First-principles data

With HSE06+D3(BJ), we obtain for Sn<sub>2</sub>TaSSe<sub>5</sub> (P3m1, #156) (-2.25% biaxial strain in the (0001) plane, other dimensions held) a near-Fermi-level density of states (DOS, window half-width ≈ 0.2 eV) of 0.183 states/eV per atom.
Calculations on CuV (P4/mmm, #123) with LDA (VWN) yield a near-Fermi-level density of states (DOS, window half-width ≈ 0.2 eV) of 1.210 states/eV per atom and a Fermi velocity averaged over the Fermi surface of 3.776 10⁵ m/s.
With PBEsol, we obtain for In<sub>5</sub>CuNi<sub>2</sub> (Imm2, #44) a near-Fermi-level density of states (DOS, window half-width ≈ 0.2 eV) of 0.469 states/eV per atom.
With HSE06, we obtain for hexagonal Pd<sub>2</sub>Ge (P-62m, #189) a near-Fermi-level density of states (DOS, window half-width ≈ 0.2 eV) of 0.169 states/eV per atom.
With OFR2, we obtain for Ga<sub>2</sub>Al<sub>2</sub>N<sub>3</sub>As (P3m1, #156) a near-Fermi-level density of states (DOS, window half-width ≈ 0.2 eV) of 0.114 states/eV per atom.
Calculations on Zr<sub>3</sub>Hf<sub>2</sub>N<sub>4</sub> (P-3m1, #164) (+3% biaxial strain in the (0001) plane) with LDA (remark: doubtful: the average over energy may be far from the value at the Fermi level itself, and can even change the other way) yield a near-Fermi-level density of states (DOS, window half-width ≈ 0.2 eV) of 0.523 states/eV per atom.
With LAK, we obtain for W<sub>5</sub>Ta<sub>4</sub>Al (P4/mmm, #123) a near-Fermi-level density of states (DOS, window half-width ≈ 0.2 eV) of 0.712 states/eV per atom.
Calculations on Fe<sub>6</sub>BN<sub>2</sub> (P-31m, #162) (at 15 GPa) with PBEsol yield a near-Fermi-level density of states (DOS, window half-width ≈ 0.2 eV) of 1.076 states/eV per atom, a spin polarization ratio near the Fermi energy of -48.30 % and a max. atomic spin moment m<sub>s</sub> of 1.401 Bohr magnetons.
Calculations on Hg<sub>3</sub>AuSr<sub>2</sub> (Imm2, #44) with PBEsol yield a near-Fermi-level density of states (DOS, window half-width ≈ 0.2 eV) of 0.627 states/eV per atom.
Calculations on W<sub>2</sub>As<sub>3</sub> (C2/m, #12) with PBEsol yield a near-Fermi-level density of states (DOS, window half-width ≈ 0.2 eV) of 0.373 states/eV per atom.
With HSE06, we obtain for Ag<sub>2</sub>CaGe<sub>2</sub> (I4/mmm, #139) (+4.5% biaxial strain in the (001) plane) a near-Fermi-level density of states (DOS, window half-width ≈ 0.2 eV) of 0.271 states/eV per atom.
Calculations on HgFe<sub>5</sub> (Cmmm, #65) with LDA yield a near-Fermi-level density of states (DOS, window half-width ≈ 0.2 eV) of 0.900 states/eV per atom, a spin polarization ratio near the Fermi energy of -25.01 % and a max. atomic spin moment m<sub>s</sub> of 2.397 Bohr magnetons.
Calculations on Rh<sub>5</sub>Y<sub>2</sub>P<sub>2</sub> (P4/mmm, #123) with r2SCAN (remark: doubtful) yield a near-Fermi-level density of states (DOS, window half-width ≈ 0.2 eV) of 0.460 states/eV per atom.
Calculations on L12 Pd<sub>3</sub>V with PBEsol yield a near-Fermi-level density of states (DOS, window half-width ≈ 0.2 eV) of 1.167 states/eV per atom, a spin polarization ratio near the Fermi energy of 88.56 % and a max. atomic spin moment m<sub>s</sub> of 1.270 Bohr magnetons.
With r2SCAN, we obtain for Ru3Pt2NiAl2 (P4/mmm) (+5.4% shear strain between [001] and [110]) a near-Fermi-level density of states (DOS, window half-width ≈ 0.2 eV) of 0.921 states/eV per atom, a ΔE vs. the undeformed cell of 21.23 meV/atom and a shearing stress of 9.363 GPa.
With BLYP, we obtain for BiSn<sub>2</sub>AgNi<sub>3</sub> (Cm, #8) a near-Fermi-level density of states (DOS, window half-width ≈ 0.2 eV) of 0.542 states/eV per atom.
Calculations on Zr2V2B3 (C2/m) with AM05 yield a near-Fermi-level density of states (DOS, window half-width ≈ 0.2 eV) of 0.670 states/eV per atom.
With PBEsol+SOC, we obtain for Co<sub>2</sub>USi<sub>2</sub> (P4/nmm, #129) a near-Fermi-level density of states (DOS, window half-width ≈ 0.2 eV) of 1.651 states/eV per atom, a max. atomic spin moment m<sub>s</sub> of 0.172 Bohr magnetons and a maximum absolute site-resolved orbital moment m<sub>orb</sub> of 0.267 Bohr magnetons.
With vdW-DF2, we obtain for Ag<sub>2</sub>Au<sub>4</sub>Y (I4/mmm, #139) (-2% biaxial strain in the (001) plane) a near-Fermi-level density of states (DOS, window half-width ≈ 0.2 eV) of 0.474 states/eV per atom.
Calculations on HgSn<sub>4</sub>Se<sub>2</sub>Te<sub>3</sub> (R3m, #160) with PBEsol yield a near-Fermi-level density of states (DOS, window half-width ≈ 0.2 eV) of 0.179 states/eV per atom.
Calculations on Al<sub>5</sub>Cu<sub>2</sub>NiIr<sub>2</sub> (Cm, #8) (+3% biaxial strain in the (010) plane) with HSE06 yield a near-Fermi-level density of states (DOS, window half-width ≈ 0.2 eV) of 0.285 states/eV per atom.
Calculations on Mn2Ni4PtPd (Pmmm) (+2.25% biaxial strain in the (001) plane, other dimensions held) with r2SCAN yield a near-Fermi-level density of states (DOS, window half-width ≈ 0.2 eV) of 0.568 states/eV per atom, a spin polarization ratio near the Fermi energy of -38.58 %, a max. atomic spin moment m<sub>s</sub> of 3.932 Bohr magnetons, a ΔE vs. the undeformed cell of 14.98 meV/atom and a mean in-plane stress σ<sub>∥</sub> (positive = tensile) of 7.932 GPa.
With PBEsol, we obtain for Cu<sub>5</sub>Ge (C2/m, #12) (-3.6% biaxial strain in the (100) plane) a near-Fermi-level density of states (DOS, window half-width ≈ 0.2 eV) of 0.301 states/eV per atom, a ΔE vs. the undeformed cell of 24.47 meV/atom and a mean in-plane stress σ<sub>∥</sub> (positive = tensile) of -9.042 GPa.
Calculations on Hf3Zr3RhSb2 (P-62m) with LDA yield a near-Fermi-level density of states (DOS, window half-width ≈ 0.2 eV) of 0.745 states/eV per atom.
Calculations on Fe4Pt3Pd (Pmmm) with PBEsol yield a near-Fermi-level density of states (DOS, window half-width ≈ 0.2 eV) of 0.655 states/eV per atom, a spin polarization ratio near the Fermi energy of -38.34 %, a modulus of rigidity (Hill average) of 105.4 GPa, a Hill-averaged Young's modulus of 273.2 GPa, a max. atomic spin moment m<sub>s</sub> of 2.948 Bohr magnetons and a Poisson's ratio (Voigt–Reuss–Hill average) of 0.296.
With r2SCAN, we obtain for Pt<sub>2</sub>PdSb<sub>2</sub> (R-3m, #166) (-2% uniaxial strain along [11-20]) a near-Fermi-level density of states (DOS, window half-width ≈ 0.2 eV) of 0.355 states/eV per atom, a ΔE vs. the undeformed cell of 1.646 meV/atom and a uniaxial normal stress (compression negative) of -1.371 GPa.
Calculations on Ag<sub>3</sub>Ir<sub>3</sub>Ru<sub>2</sub> (Pmm2, #25) (on the lattice of Ru2Co3Ag3) with HSE06 yield a near-Fermi-level density of states (DOS, window half-width ≈ 0.2 eV) of 0.857 states/eV per atom.
With r2SCAN, we obtain for Cr3Pt5 (P4/mmm) a near-Fermi-level density of states (DOS, window half-width ≈ 0.2 eV) of 0.921 states/eV per atom, a spin polarization ratio near the Fermi energy of 59.85 %, a modulus of rigidity (Hill average) of 83.03 GPa, a Hill-averaged Young's modulus of 219.3 GPa, a C<sub>11</sub> of 312.0 GPa and a C<sub>12</sub> of 133.3 GPa.
With r2SCAN, we obtain for VPd6In (P4/mmm) (at 10 GPa) a near-Fermi-level density of states (DOS, window half-width ≈ 0.2 eV) of 0.579 states/eV per atom, a spin polarization ratio near the Fermi energy of 40.84 % and a max. atomic spin moment m<sub>s</sub> of 1.360 Bohr magnetons.
Calculations on LaPt2SbAs (P4/nmm) with HSE12s yield a near-Fermi-level density of states (DOS, window half-width ≈ 0.2 eV) of 0.242 states/eV per atom.
Calculations on AlGaPd<sub>2</sub>Co<sub>2</sub>Ti<sub>2</sub> (P-4m2, #115) with r2SCAN yield a near-Fermi-level density of states (DOS, window half-width ≈ 0.2 eV) of 0.351 states/eV per atom, a spin polarization ratio near the Fermi energy of 48.10 % and a max. atomic spin moment m<sub>s</sub> of 1.636 Bohr magnetons.
Calculations on Ru<sub>3</sub>Al<sub>2</sub>NiPt<sub>4</sub> (Amm2, #38) with r2SCAN yield a near-Fermi-level density of states (DOS, window half-width ≈ 0.2 eV) of 0.969 states/eV per atom.